| Formula | Symmetry | System | Theory | Remark | E_f [eV] |
|---|---|---|---|---|---|
| ordered Hf0.5Zr0.5Se2 | - | neutral Zr-on-Hf antisite in a sheet, relative to the pure elements, supercell of 36 atoms | SevenNet-l3i5 (machine-learned potential) | - | 0.1 |
| ordered TlSe0.125S0.5Te0.375 | Cmm2 | neutral Se-on-S antisite (site 1 of 3), relative to the pure elements, supercell of 32 atoms | LDA | doubtful: it includes the strain energy of another functional's geometry | 0.1 |
| ordered In0.5Ga0.25Al0.25As | Pmm2 | neutral In-on-Al antisite, relative to the pure elements, supercell of 32 atoms | GGA-PBE | - | 0.5 |
| ordered Sc0.75Al0.25N | R-3m | neutral N monovacancy (next to 3 Al and 3 Sc), relative to the pure elements, supercell of 32 atoms | GGA-PBEsol | - | 3.2 |
| 2H-GeC | - | neutral interstitial H, 48-atom supercell, Ge-rich conditions | GGA-PBE | - | 2.9 |
| CdZn5O6 | R3 | neutral Zn vacancy (site 3 of 3), 24-atom cell, from the pure elements | SCAN | doubtful: it includes the strain energy of another functional's geometry | 6.0 |
| FeNiB | Ima2 | neutral B-on-Ni antisite, relative to the pure elements, supercell of 24 atoms | MACE-MPA-0 (machine-learned potential) | - | 1.6 |
| LaRu2As2 | I4/mmm | neutral La-on-Ru antisite, 25-atom cell, from the pure elements | PET-OMat-S (machine-learned potential) | - | 2.2 |
| Al3GaN4 | Pm-3m | neutral Al-on-Ga antisite, 32-atom cell, from the pure elements | PET-OMat-S (machine-learned potential) | - | -2.7 |
| InGa2PAs2 | Imm2 | neutral Ga-on-P antisite, relative to the pure elements, supercell of 30 atoms | GGA-PBEsol | - | 2.0 |
| ordered Hf0.75Zr0.25O2 | Amm2 | neutral O monovacancy (site 3 of 6), relative to the pure elements, supercell of 24 atoms | SevenNet-l3i5 (machine-learned potential) | - | 6.2 |
| ordered Ta0.75Nb0.25C | I4/mmm | neutral C monovacancy (next to 1 Nb and 5 Ta), relative to the pure elements, supercell of 32 atoms | GGA-PBEsol | doubtful | 0.7 |
| AgAlTe2 | R-3m | neutral Te monovacancy, relative to the pure elements, supercell of 52 atoms | PET-OMAD-S (machine-learned potential) | - | 1.5 |
| ordered Cd0.25Mg0.25Zn0.5Se0.5Te0.5 | Cmm2 | neutral Zn monovacancy, relative to the pure elements, supercell of 32 atoms | revPBE | doubtful: it includes the strain energy of another functional's geometry | 2.6 |
| Fe3CoNi8 | Cmmm | neutral Co-on-Fe antisite (next to 2 Co and 10 Ni), relative to the pure elements, supercell of 24 atoms | r²SCAN | doubtful: it includes the strain energy of another functional's geometry | 0.6 |
| ZnGeN2 | R-3m | neutral Zn monovacancy, relative to the pure elements, supercell of 28 atoms | LDA | doubtful: it includes the strain energy of another functional's geometry | 2.3 |
| ordered Mg0.25Cd0.25Zn0.5O | P3m1 | neutral O monovacancy (next to 1 Mg and 3 Zn), relative to the pure elements, supercell of 32 atoms | GGA-PBE | doubtful: it includes the strain energy of another functional's geometry | 4.1 |
| NbMoGe4 | Pmc21 | neutral Nb monovacancy, relative to the pure elements, supercell of 24 atoms | MACE-MPA-0 (machine-learned potential) | - | 2.5 |
| 4H-SiC | - | neutral C-on-Si antisite (site 1 of 2), 32-atom supercell, C-rich conditions | GGA-PBE | - | 3.3 |
| ordered Zr0.5Ti0.5Si2 | Amm2 | neutral Zr-on-Ti antisite, relative to the pure elements, supercell of 30 atoms | GGA-PBE | - | -0.2 |
| Nb2V2CN3 | P1 | neutral N vacancy (next to 2 Nb and 4 V), 32-atom cell, from the pure elements | GGA-PBE | - | 1.2 |
| PtNiSi2 | Pm | neutral Ni monovacancy (site 2 of 3), relative to the pure elements, supercell of 24 atoms | r²SCAN+rVV10 | doubtful: it includes the strain energy of another functional's geometry | 1.8 |
| Ca2NBr | R-3m | neutral Ca monovacancy, (0001) biaxial strain ε = +2.25% (indexed on the ordered crystal's axes), 28 atoms per cell, elemental reference states | LDA | doubtful: it includes the strain energy of another functional's geometry | 5.9 |
| beta-Sn3N4 | - | neutral interstitial N, 28-atom supercell, Sn-rich conditions | PET-OMat-S (machine-learned potential) | - | 0.6 |